According to DFT (r2SCAN), P incorporated on the Si sublattice neighboring a Si monovacancy in alpha-quartz SiO2 (charge -3, atom: Si with 5 O at 1.63 to 1.83 Å, 1.8 Å from the defect) has a ground-state q_Bader(Si) of 3.25 e and a change in Si Bader charge relative to the perfect crystal of 0.02 e.